{"formula": "SrCa2As2", "sg": "P-3m1, No. 164", "case": "under biaxial strain of +2.4% in the (0001) plane", "xc": "PET-OMat-S (machine-learned potential)", "V/N [A^3/atom]": 31.6}
{"formula": "La2NiGaC", "sg": "P4/mmm, No. 123", "xc": "hybrid DFT (HSE06)", "wavenumber of the lowest-lying optical phonon at the Brillouin zone centre (negative if imaginary) [cm⁻¹]": 45.47}